First-principles data

Crystal & Symmetry & Method & Remark & Theoretical band gap [eV] & observed \\
\hline
CaTi(BO3)2 & R-3 & DD-r2SCANH & - & 6.13 & - \\
α-PbO2 & Pbcn & HSE06+D3 & - & 0.45 & PbO2 (β, P42/mnm): optical gap 1.7 eV \\
Ir4In3GeB2 & C2 & r2SCAN & - & 0.00 & - \\
Sn$_{2}$Ni$_{2}$Nd & I4/mmm & r2SCAN & 4f levels left out & 0.00 & - \\
monoclinic Na$_3$Mg$_2$Al$_2$F$_{13}$ & Cm & r2SCAN & - & 5.66 & - \\
scandium aluminate perovskite & Pnma & DD-r2SCANH & - & 7.67 & - \\
rhombohedral Hg$_2$Cd$_3$Cl$_{10}$ & R$\bar{3}$m & HSE06 & - & 3.61 & - \\
rhombohedral CoAuO$_2$ & R$\bar{3}$m & HSE06 & - & 1.41 & - \\
tetragonal calcium hydride iodide (CaHI) & P4/nmm & HSE06 & - & 4.12 & - \\
HfSn2S6 & P-31m & HSE06 & - & 1.54 & - \\
NdAg2Si2 & I4/mmm & r2SCAN & 4f levels left out & 0.00 & - \\
orthorhombic Ba$_2$PdPt$_2$ & Cmce & r2SCAN & - & 0.00 & - \\